DFT results

With GGA-PBEsol, we obtain for perovskite PbTiO3 with 4 Zr for Ti in 8 formula units (one quasi-random cell, stress-free) (remark: not checked against measurements) an energy relative to 0.5 perovskite PbTiO3 + 0.5 perovskite PbZrO3 of 59.2 meV per formula unit.